isolated neutral Sc–La diatomic system, lowest-lying state found, measured from the free-atom dissociation limit; scalar-relativistic MP2 (remark: not checked against measurements); interaction energy (0.4 Å apart) 3609.1 eV; interaction energy (0.45 Å apart) 2631.7 eV; interaction energy (0.5 Å apart) 1929.3 eV; interaction energy (0.6 Å apart) 1059.0 eV; interaction energy (0.7 Å apart) 623.8 eV; interaction energy (0.8 Å apart) 393.8 eV
Mg substituting for Al at the Σ5 (310)[001] symmetric tilt grain boundary in NiAl with the CsCl structure, most open Al substitutional site, solute coverage 1/0.78 nm⁻²; r2SCAN (remark: not checked against measurements); segregation energy from a substitutional site in bulk NiAl (negative if bound) -0.38 eV
dried amorphous SiO2, with strained, exposed Si and 1.4 free OH per nm², C atom (bonded to 3 H and N; one of 6 alike) of intact adsorbed HfCp(NMe2)3, coverage 0.69 per nm²; r²SCAN ΔSCF on r²SCAN+rVV10 geometries (remark: not checked against measurements; one small patch, and a learned potential made the glass; the surface is metastable, as it has a lower form; partly dissociated, with a bond stretched by over 18%); core-level C 1s binding-energy shift (relative to C bonded to 3 H and N in gaseous HfCp(NMe2)3) 0.84 eV; initial-state part of the C 1s shift (relative to C bonded to 3 H and N in gaseous HfCp(NMe2)3) 1.47 eV; final-state (screening) part of the C 1s shift (relative to C bonded to 3 H and N in gaseous HfCp(NMe2)3) -0.63 eV
isolated neutral Ne–Pt diatomic system, lowest-energy state found, classical scattering from the repulsive branch, as a function of c.m. collision energy; scalar-relativistic ωB97M-V (remark: not checked against measurements); momentum-transfer cross section (at 100 eV) 3.42 Å²; momentum-transfer cross section (at 300 eV) 2.09 Å²; momentum-transfer cross section (at 1000 eV) 1.09 Å²; momentum-transfer cross section (at 3000 eV) 0.540 Å²
the aqueous cleavage of the Al-O bond of Al(OH)2(H2O)-OSi(OH)3 (a cluster model of a silicate of Al) by HBr, 3 further explicit waters, etchant at 1 mol/L, its parts already together, a path on which the metal first binds the new group; ωB97M-V/SMD//B3LYP-D4 (remark: this method missed its lab check; includes the metal's uptake of water; the metal may hold too few waters; forms with a further bridge, which can be much lower, were left out); electronic energy of the reactant complex relative to the separated reactants -112.7 kJ/mol; electronic energy of the first transition state relative to the separated reactants (Al-Br forms and 3 H transfers) -46.5 kJ/mol; electronic energy of the intermediate relative to the separated reactants (with the bond whole and a new group other than water on the metal) -58.2 kJ/mol; electronic energy of the second transition state relative to the separated reactants (Al-O breaks) -48.1 kJ/mol; electronic energy of the product complex relative to the separated reactants -60.6 kJ/mol
aqueous conversion of [Cd(C6H5N3)(H2O)5]²⁺ (octahedral, singlet, ligand bound by 1 ring N, protonated at ring N) to [Cd(C6H5N3)(H2O)4]²⁺ (trigonal bipyramidal, singlet, ligand bound by 1 ring N, protonated at ring N), balanced by liquid water; ligand, in any protonation state: benzotriazole; ωB97M-V/SMD//B3LYP-D4 with no outer waters (remark: not checked against measurements); standard Gibbs energy change at 25 °C 11.1 kJ/mol
P on the Ni sublattice at the Σ5 (310)[001] symmetric tilt GB of NiSi2 with the fluorite structure, solute swapped for a Ni atom 3.0 Å from the plane of the boundary, one per 0.92 nm² of boundary area; r2SCAN (remark: not checked against measurements); segregation energy from a substitutional site in bulk NiSi2 (negative if bound) -0.11 eV
substitutional N on the O site in a W(110)/monoclinic HfO2(010)/W(110) stack with 5.6 excess O atoms per nm², 3-fold Hf-coordinated site in m-HfO2, 9.0 Å from the electrode's outermost plane at interface 1, 9.4×10¹³ cm⁻²; LAK (remark: one site in one model; the defect moves or rebonds away from this site; includes a wider rearrangement of the stack; not checked against measurements); formation energy at the electrode's Fermi level (against N2 molecules and O2 molecules) 3.80 eV
bare Ru(0001), reaction Ru(dmpd)2 → C14H21Ru* + H* (by C-H scission; Ru(dmpd)2 = bis(2,4-dimethylpentadienyl)ruthenium) at a full inhibitor layer of bis(dimethylamino)dimethylsilane (bound by SiMe2(NMe2)2 → SiC6H17N2* + ½ H2; 1.9 per nm²), 1.57 nm² cell, gas at 10 Pa; transition-state theory on optB88-vdW//r²SCAN+rVV10 (remark: not checked against measurements; a product has no bond to the surface, and might desorb; assumes that the H is carried off; the inhibitors move aside, over an unknown barrier; with estimated vibrations); log10 of the net rate per site in s⁻¹, ignoring competing reactions (150 °C) -14.7; log10 of the net rate per site in s⁻¹, ignoring competing reactions (250 °C) -12.5; log10 of the net rate per site in s⁻¹, ignoring competing reactions (350 °C) -10.9
free-standing Hf0.5Zr0.5O2 slab (parent phase: monoclinic P21/c, orientation: (001), cation layers: 2), Hf and Zr alternating from plane to plane, clean and uncapped; r²SCAN+rVV10 (remark: not checked against measurements; it may have no barrier to the lower form; only metastable); mean bond length of O bound to 2 cations (at the face with the lower vacuum level) 2.01 Å; mean Bader charge of O bound to 2 cations (at the face with the lower vacuum level) -1.23 e; mean bond length of O bound to 3 cations (at the face with the lower vacuum level) 2.15 Å; mean Bader charge of O bound to 3 cations (at the face with the lower vacuum level) -1.34 e; mean bond length of O bound to 4 cations (at the face with the lower vacuum level) 2.21 Å; mean Bader charge of O bound to 4 cations (at the face with the lower vacuum level) -1.35 e
hafnium-doped wurtzite Al0.67Sc0.33N (12.5% of the cation sites) with 4.17% compensating cation vacancies, σ = 0, monodomain, single SQS configuration, Al24Sc16Hf6N48; PBEsol (remark: not checked against measurements); elastic constant C11 262 GPa; elastic constant C12 161 GPa; elastic constant C13 133 GPa; elastic constant C33 138 GPa; elastic constant C44 110 GPa
clean platinum (111) surface, trichloro(cyclopentadienyl)hafnium adsorbed, at a gas pressure of 10 Pa, in a 1.07 nm² simulation cell; transition-state theory on r²SCAN+rVV10 (remark: its electronic state is in doubt); log10 of the equilibrium fractional coverage by the intact molecule, ignoring reactions (250 °C) 0.0